First-principles data

Task: estimate the r2SCAN+D3(BJ) result for C<sub>5</sub>H<sub>4</sub>N<sub>2</sub>Se<sub>2</sub> in P2<sub>1</sub>/m.
Answer: shortest H–neighbor distance in the first coordination shell 1.026 Å and maximum first-shell bond length around hydrogen 1.085 Å

Task: estimate the optB88-vdW result for TaTiMo<sub>5</sub>Pd in Immm.
Answer: DOS near E<sub>F</sub> (about ±0.2 eV) 0.988 states/eV per atom

Q: What does PET-OMat-S (machine-learned potential) give for ZrWV2C4 in C2/m?
A: The VRH shear modulus G is 159.0 GPa, the Young's modulus (Voigt–Reuss–Hill average) is 393.3 GPa, the Poisson's ratio (Voigt–Reuss–Hill average) is 0.237, the longitudinal wave speed c<sub>L</sub> in a polycrystal is 7.356 km s⁻¹, the S-wave velocity of the polycrystalline material is 4.321 km s⁻¹ and the Debye temperature from elastic wave velocities is 654.2 K.

Q: What does MACE-MPA-0 (machine-learned potential) give for Li<sub>2</sub>ScInS<sub>4</sub> in P222<sub>1</sub>?
A: The volume is 23.5 A^3/atom.

Q: What does r2SCAN-L give for FeNi4Zn3 in P4/mmm?
A: The volume is 11.7 A^3/atom.

Task: estimate the r2SCAN meta-GGA result for Cs<sub>2</sub>Cu<sub>2</sub>Cd<sub>2</sub>Se<sub>3</sub>S in Cm (+0.75% uniaxial strain along [100]).
Answer: direction-averaged hole mass m<sub>h</sub> (harmonic mean) 1.357 m₀, energy relative to the unstrained structure 0.117 meV per atom and uniaxial stress σ (positive in tension) 0.165 GPa

Task: estimate the DFT (PBEsol) result for geikielite (MgTiO<sub>3</sub>) in R-3 (-4.5% uniaxial strain along [0001], other dimensions held).
Answer: energy relative to the unstrained structure 18.37 meV per atom and uniaxial stress σ (positive in tension) -12.98 GPa

Task: estimate the rev-vdW-DF2 result for NaTaI6 in C2/m (+2% biaxial strain in the (010) plane, other dimensions held).
Answer: calculated E<sub>g</sub> 0.84 eV